DFT results

## CoO(iPr-amd) adsorbed on Co(0001), iPr-amd: N,N'-diisopropylacetamidinate
rev-vdW-DF2 results
Co–O bond length in the adsorbate: 1.89 Å